When the Σ27 (552)[1-10] symmetric tilt grain boundary in fcc Ir is calculated with r²SCAN, the shortest Ir–Ir interatomic distance is 2.49 Å.